{"compound": "gas-phase dissociative ionization e⁻ + Co(NH2)(cod) → Co(NH2)⁺ + cod + 2 e⁻", "system": "cod: 1,5-cyclooctadiene", "method": "r2SCAN-D4//ωB97X-D3(BJ)", "remark": "not checked against measurements", "thermochemical threshold energy at 0 K [eV]": 9.72}